DFT results

Formula  Space group  Method  Net magnetic moment [μB per atom]
barium tetragermanate-type BaSi₄O₉  #150  r²SCAN  0.00
wurtzite-stannite copper cadmium germanium sulfide  -  r²SCAN  0.00
cubic Ba₂CoH₆  #225  r²SCAN  0.00
trigonal AlSnO₃  #162  r²SCAN  0.00
ZrPdPb  P63/mmc  r2SCANh  0.00
tetragonal Pd₅HgSe  #123  r²SCAN  0.00
monoclinic Sc₂ZrTe₄  #12  rev-vdW-DF2  0.00
rhombohedral Ba₂AsCl  #166  r2SCAN+rVV10  0.00